Simulation summary

Calculations on interstitial B in Ti2NbSn [Cmcm] with r2SCAN meta-GGA yield a binding energy of one added B atom of 0.32 eV, a volume that one added B atom takes up of 10.2 Å³ and a change of the cell's net moment with one B atom added of 0.00 μB.

Calculations on an interstitial B atom (B_i) in Sc4Bi3Te [No. 65] with r²SCAN+rVV10 (remark: sensitive to the k-mesh) yield a binding energy of one added B atom of -2.35 eV.

With r2SCAN meta-GGA, we obtain for an interstitial B atom (B_i) in SrNbO3 [No. 62] (remark: with one O atom pushed out of its site) a binding energy of one added B atom of -3.10 eV and a volume that one added B atom takes up of 10.2 Å³.

Calculations on an interstitial B atom (B_i) in Zr2AlN MAX phase with r2SCAN meta-GGA yield a binding energy of one added B atom of 0.31 eV, a volume that one added B atom takes up of -3.1 Å³ and a change of the cell's net moment with one B atom added of 0.00 μB.

With r2SCAN meta-GGA, we obtain for an interstitial B atom (B_i) in NbGe [No. 198] a binding energy of one added B atom of -0.52 eV, a volume that one added B atom takes up of 3.1 Å³ and a change of the cell's net moment with one B atom added of 0.00 μB.

Calculations on an interstitial B atom (B_i) in Pt2Ge3 [No. 62] with r2SCAN meta-GGA yield a binding energy of one added B atom of -1.36 eV, a volume that one added B atom takes up of 3.0 Å³ and a change of the cell's net moment with one B atom added of 0.00 μB.

With r2SCAN meta-GGA, we obtain for interstitial B in NiPdSi2 [P21/m] a binding energy of one added B atom of -1.41 eV, a volume that one added B atom takes up of 9.2 Å³ and a change of the cell's net moment with one B atom added of 0.00 μB.

Calculations on an interstitial B atom (B_i) in Pt2CuAl [No. 123] with r2SCAN meta-GGA yield a binding energy of one added B atom of -1.28 eV, a volume that one added B atom takes up of 11.6 Å³ and a change of the cell's net moment with one B atom added of 0.00 μB.